Calculated properties

formula & case & theory & remark & result \\
\hline
aqueous equilibrium [Al(H2O)6]³⁺ + C10H12N2O8⁴⁻ ⇌ [Al(C10H12N2O8)]⁻ + 6 H2O & ligand, in any protonation state: ethylenediaminetetraacetate & ωB97M-V/SMD//B3LYP-D4 with 12 explicit outer waters & this method missed its lab check; the method's mean absolute error on like measurements is 1.8 log units & log K for binding at 25 °C 32.7; Δ$_r$G⦵(25 °C) -186.9 kJ mol⁻¹ \\
formation of [Zn(C$_3$H$_4$N$_2$)$_2$(H$_2$O)$_4$]²⁺ from [Zn(C$_3$H$_4$N$_2$)(H$_2$O)$_5$]²⁺ and C$_3$H$_4$N$_2$ in aqueous solution with release of H$_2$O & ligand, in any protonation state: imidazole & r²SCAN-D4/SMD//B3LYP-D4 with 12 explicit outer waters & the same calculation in ωB97M-V/SMD missed its lab check; the method's mean absolute error on like measurements is 1.9 log units & log K for binding at 25 °C 3.0 \\
the aqueous equilibrium [TiCl5(H2O)]⁻ + Cl⁻ ⇌ [TiCl6]²⁻ + H2O & - & PBE0-D3(BJ)/SMD//B3LYP-D4 with no outer waters & the same calculation in ωB97M-V/SMD missed its lab check; the method's mean absolute error on like measurements is 8.8 log units & log K for binding at 25 °C 2.5 \\
the aqueous equilibrium [Zn(H2O)6]²⁺ + CN⁻ ⇌ [Zn(CN)(H2O)5]⁺ + H2O & ligand, in any protonation state: cyanide & ωB97M-V/SMD//B3LYP-D4 with no outer waters & this method missed its lab check; the method's mean absolute error on like measurements is 8.1 log units & log K for binding at 25 °C 10.2; Δ$_r$G⦵(25 °C) -58.0 kJ mol⁻¹ \\
aqueous equilibrium [Ag(NH3)2]⁺ + NH3 ⇌ [Ag(NH3)3]⁺ & - & ωB97M-V/C-PCM//B3LYP-D4 with no outer waters & the same calculation in ωB97M-V/SMD missed its lab check & log K for binding at 25 °C -0.5 \\
aqueous complexation reaction [In(H$_2$O)$_6$]³⁺ + C$_5$HF$_6$O$_2$⁻ = [In(C$_5$HF$_6$O$_2$)(H$_2$O)$_4$]²⁺ + 2 H$_2$O & ligand, in any protonation state: hexafluoroacetylacetonate & ωB97M-V/C-PCM//B3LYP-D4 with no outer waters & the same calculation in ωB97M-V/SMD missed its lab check & log K for binding at 25 °C 12.8 \\
aqueous-phase conversion of [In(H$_2$O)$_6$]³⁺ to [In(SO$_3$)(H$_2$O)$_5$]⁺ by uptake of SO$_3$²⁻ and loss of H$_2$O & ligand, in any protonation state: sulfite & PBE0-D3(BJ)/SMD//B3LYP-D4 with no outer waters & the same calculation in ωB97M-V/SMD missed its lab check; the method's mean absolute error on like measurements is 8.8 log units & log K for binding at 25 °C 24.1 \\
the aqueous equilibrium [Ru(H2O)6]³⁺ + C2H2N3⁻ ⇌ [Ru(C2H3N3)(OH)(H2O)4]²⁺ + H2O & ligand, in any protonation state: 1,2,4-triazole & LC-ωPBE-D3(BJ)/SMD//B3LYP-D4 with no outer waters & the same calculation in ωB97M-V/SMD missed its lab check; the method's mean absolute error on like measurements is 8.8 log units & log K for binding at 25 °C 30.8 \\
aqueous equilibrium [Cu(NH3)2]⁺ + NH3 ⇌ [Cu(NH3)3]⁺ & - & DLPNO-CCSD(T)/CBS//B3LYP-D4 plus ωB97M-V/SMD solvation with no outer waters & the same calculation in ωB97M-V/SMD missed its lab check; the method's mean absolute error on like measurements is 9.5 log units & log K for binding at 25 °C -2.3 \\
aqueous complexation reaction [Y(H$_2$O)$_8$]³⁺ + HO$_2$⁻ = [Y(HO$_2$)(H$_2$O)$_6$]²⁺ + 2 H$_2$O & ligand, in any protonation state: peroxide & DLPNO-CCSD(T)/CBS//B3LYP-D4 plus ωB97M-V/SMD solvation with no outer waters & the same calculation in ωB97M-V/SMD missed its lab check; the method's mean absolute error on like measurements is 9.5 log units & log K for binding at 25 °C 16.1 \\
formation of [Ru(C$_3$H$_4$N$_2$)(H$_2$O)$_5$]²⁺ from [Ru(H$_2$O)$_6$]²⁺ and C$_3$H$_4$N$_2$ in aqueous solution with release of H$_2$O & ligand, in any protonation state: imidazole & r²SCAN-D4/SMD//B3LYP-D4 with no outer waters & the same calculation in ωB97M-V/SMD missed its lab check; the method's mean absolute error on like measurements is 8.8 log units & log K for binding at 25 °C 11.5 \\
formation of [Ru(NH$_3$)$_6$]²⁺ from [Ru(NH$_3$)$_5$(H$_2$O)]²⁺ and NH$_3$ in aqueous solution with release of H$_2$O & - & ωB97M-V/C-PCM//B3LYP-D4 with no outer waters & the same calculation in ωB97M-V/SMD missed its lab check & log K for binding at 25 °C 5.7 \\